DFT results

CaMgSi2P4 in I-4, no. 82; PET-OMat-S (machine-learned potential); enthalpy of formation: -0.5 eV per atom
BaSnF6 in R-3m, no. 166; r²SCAN-L; calculated minimum vertical band gap: 5.344 eV
Sc3Sb2S in P-3m1, no. 164; GGA-PBEsol; incompressibility: 81 GPa
Al5N3As2 in Cm, no. 8; HSE06 hybrid DFT; enthalpy of formation: -0.8 eV per atom
TaTiNb4Si4 in P4/m, +0.5% biaxial strain in the (001) plane; SevenNet-0 (machine-learned potential) (remark: without LO-TO splitting); ω_max(Γ): 387 cm-1
Sc6Si2GeSe3 in C2/m, no. 12; r2SCAN meta-GGA; enthalpy of formation: -1.4 eV per atom
AlB3As4 in Cm; optB86b-vdW (remark: doubtful: it includes the strain energy of another functional's geometry); enthalpy of formation: 0.0 eV per atom
BeNbOsGa in F-43m, no. 216; LAK; volume per atom: 14 Å³/atom
Ti5Mo3 in Cmmm; HSE06 hybrid DFT; density of states within about 0.2 eV of the Fermi energy: 0.808 states/eV per atom
In2Al3P5 in Imm2, on the lattice of In2Al3As5; r2SCAN meta-GGA; average nearest-neighbour interatomic distance: 2.488 angstrom; mean P-site bond distance (CN = 4): 2.532 angstrom
Hf3CN2 in I4/mmm; GGA-PBEsol; calculated E_gap: 0.0 eV
Y2NiAg in Amm2, no. 38; GGA-PBEsol; lowest optical-branch frequency at the BZ center (negative for an imaginary mode): 99.89 cm-1
SnCd4Se5 in I-4, no. 82, under biaxial strain of +3% in the (001) plane, other dimensions fixed; HSE06 hybrid DFT; calculated E_gap: 1.8 eV
CdB2PbO6 in R-3, no. 148; r2SCAN meta-GGA; enthalpy of formation: -1.9 eV per atom
Ca2AuSb in Fm-3m, no. 225; PBEsol+D3; volume per atom: 25 Å³/atom
L11 PtCu in R-3m, no. 166; HSE06 hybrid DFT; density of states within about 0.2 eV of the Fermi energy: 0.289 states/eV per atom; average Fermi velocity: 10.73 10⁵ m/s
CsHO in Cmc2_1, no. 36, same cell size and shape as RbHO; evGW0@r²SCAN; calculated minimum vertical band gap: 6.210 eV
GaP in P4_2/mnm, no. 136; r2SCAN meta-GGA; polycrystalline shear modulus in the Voigt-Reuss-Hill approximation: 42.27 GPa; isotropic Young's modulus in the Voigt–Reuss–Hill (VRH) scheme: 108.2 GPa; energy relative to zinc blende: 91.52 meV/atom; Hill-averaged Poisson ratio: 0.280; Vickers hardness (empirical model): 6.382 GPa [measured: GaP (F-43m): shear modulus 56.5 GPa, Young's modulus 142 GPa, Poisson's ratio 0.31 (single crystal); GaP (zincblende, F-43m): Knoop hardness 964 kgf/mm²]
MgZn4S4Te in R3m, no. 160; r2SCAN meta-GGA; calculated E_gap: 0.8 eV
Nb2VRh in P4/mmm; revTPSS; volume per atom: 16 Å³/atom
VZn3 in Fm-3m, no. 225; SevenNet-0 (machine-learned potential); enthalpy of formation: 0.1 eV per atom
GaAl2N3 in Immm, no. 71; WC (remark: doubtful: it includes the strain energy of another functional's geometry); enthalpy of formation: -1.1 eV per atom
ZrTiTe4Br4 in C2, no. 5; HSE06+D3(BJ); effective mass of electrons: 0.24 m_0
Pd3Pt3Ag2 in C2/m, no. 12; r2SCAN meta-GGA; ρ: 15.01 g/cm3; average nearest-neighbour interatomic distance: 2.771 angstrom; unit-cell edge length a: 7.835 angstrom; unit cell dimension b: 8.026 angstrom; unit-cell edge length c: 5.543 angstrom; ∠(a, c) of the conventional cell: 134.7 degrees
Pd3In in Pmm2, no. 25, same cell size and shape as Pd3Ag; r2SCAN meta-GGA; density of states within about 0.2 eV of the Fermi energy: 0.516 states/eV per atom; average Fermi velocity: 5.060 10⁵ m/s
LaAuO2 in R-3m, no. 166; N12 (remark: without LO-TO splitting); ω_max(Γ): 624 cm-1
ThNBr in P4/nmm, no. 129; HSE06 hybrid DFT (remark: doubtful: it relaxed to a cell whose proportions differ from the given one's by over 8%); calculated minimum vertical band gap: 4.226 eV
Ti6N in P-31m, no. 162; PET-MAD-S 1.6 (machine-learned potential); enthalpy of formation: -0.6 eV per atom
Sn5MgS4Te2 in P3m1, no. 156, same cell size and shape as Cd5MgS4Te2; r2SCAN meta-GGA (remark: without LO-TO splitting); ω_max(Γ): 333 cm-1
CaIn2Te4 in Cccm; AM05; hole effective mass (harmonic mean over directions): 0.437 m_0
HfCoV2Ge2 in I4mm, no. 107; GGA-PBEsol; calculated E_gap: 0.0 eV
K2Li2ZrTe4 in C222, no. 21; HSE06 hybrid DFT; calculated E_gap: 2.2 eV